First-principles data

* ordered Hg0.5Zn0.5Se in No. 122, mobile electrons: HSE06 + spin-orbit coupling 600 K Seebeck coefficient when doped to 1e+18 carriers per cubic centimeter -270 μV/K, 600 K Seebeck coefficient when doped to 1e+19 carriers per cubic centimeter -110 μV/K
* BaSiO3 in C2/c, at 600 K: r2SCAN median mean free path of heat carriers 21 nm, median speed of heat-carrying phonons 2.5 km s⁻¹, median relaxation time of heat-carrying phonons 8.1 ps